Formula & Symmetry & Functional & Reflectance at 589 nm [%] & Refractive index at 589 nm & Extinction coefficient at 589 nm & Refractive index at 193 nm & Extinction coefficient at 193 nm \\
\hline
tetragonal Cu1 Si2 V2 & P4/mbm & LDA & 45.91 & 2.815 & 2.502 & 2.304 & 2.581 \\